An O atom (bonded to 4 In; to 3 In without the defect; 2.91 Å from the defect) at an O vacancy holding one H (charge -1; as H on metal; the missing O was bonded to 1 In, 1 Ga and 1 Zn; nearest metals Zn at 1.8 Å, In at 2.4 Å, Ga at 2.8 Å, In at 2.9 Å and Zn at 3.0 Å) in amorphous InGaZnO4 of low density (5.53 g/cm³) was studied in HSE06 on r²SCAN geometries (remark: such values missed their lab check; a learned potential made the glass; metals trap two of the electrons, and in HSE06 such forms are almost never as stable as charge +1; includes a lasting rearrangement of the glass), where its C_Q(¹⁷O) equals 1.69 MHz.